| Formula | Case | Theory | Remark | Isotropic ⁶⁹Ga hyperfine coupling a [MHz] | Axial ⁶⁹Ga hyperfine coupling b (A∥ = a + 2b) [MHz] |
|---|---|---|---|---|---|
| gallium phosphide | Sn_P, charge 0, spin 1/2, about C1 symmetry, nucleus: Ga with 3 P at 2.35 to 2.36 Å and 1 Sn at 2.52 Å, 2.52 Å from the atom with the most spin | PBEsol on HSE06 geometries | the isotropic part lacks core polarization | -31.0 | -0.81 |